{"formula": "Nb2Se5", "sg": "P2/m, monoclinic", "xc": "GGA-PBE", "volume [Å³/atom]": 28.9}
{"formula": "Ti2HgN2", "sg": "P4mm, tetragonal", "case": "at 15 GPa", "xc": "GGA-PBEsol", "lattice constant a [Å]": 3.794, "lattice constant c [Å]": 4.912, "density [g/cm³]": 7.618, "mean distance to the nearest neighbour [Å]": 1.987, "shortest distance from Hg to its first shell of neighbours [Å]": 2.128, "longest distance from Hg to its first shell of neighbours [Å]": 2.128}
{"formula": "BaPdO2", "sg": "P4/mmm, tetragonal", "xc": "r²SCAN", "volume [Å³/atom]": 16.1}
{"formula": "ZrGeSi2O8", "sg": "P3m1", "xc": "r²SCAN", "volume [Å³/atom]": 20.7}
{"formula": "K2AgBr3", "sg": "P-3m1", "xc": "GGA-PBEsol", "bulk modulus [GPa]": 24}
{"formula": "WReSe4", "case": "sheet", "xc": "r²SCAN", "work function [eV]": 4.34}
{"formula": "CuIn4", "sg": "I4/mmm, tetragonal", "case": "+1% uniaxial strain along [001]", "xc": "AM05", "calculated band gap [eV]": 0.00}
{"formula": "Cd2TiSnO6", "sg": "R3", "xc": "r²SCAN", "mean electron effective mass [m_e]": 0.36}
{"formula": "AgIn", "sg": "P-6m2, hexagonal", "xc": "r²SCAN+rVV10", "density of states within about 0.2 eV of the Fermi level [states/eV per atom]": 0.269, "mean Fermi velocity [10⁵ m/s]": 11.84}
{"formula": "ScNbNi2", "sg": "Pm, monoclinic", "case": "-1.5% uniaxial strain along [001]", "xc": "MACE-MPA-0 (machine-learned potential)", "volume [Å³/atom]": 15.4}
{"formula": "MoTaCSi", "sg": "R3m, rhombohedral", "xc": "LDA", "volume [Å³/atom]": 13.1}
{"formula": "L12 Fe3Ga", "sg": "Pm-3m, cubic", "case": "+1.5% uniaxial strain along [001]", "xc": "GGA-PBEsol", "density [g/cm³]": 8.404, "mean distance to the nearest neighbour [Å]": 2.532, "shortest distance from Ga to its first shell of neighbours [Å]": 2.532, "longest distance from Ga to its first shell of neighbours [Å]": 2.559, "mean transverse strain [%]": -0.633}